r²SCAN+rVV10 run on TiBrF3 in P4/mmm finished: heat of formation = -3.02 eV/atom
r²SCAN+rVV10 run on Sr3Co2O5Cl2 in I4/mmm finished: heat of formation = -2.36 eV/atom
r2SCAN meta-GGA run on CuCo2S3 in Cc finished: heat of formation = -0.39 eV/atom
r²SCAN+rVV10 run on NaHfON in R-3m finished: heat of formation = -2.26 eV/atom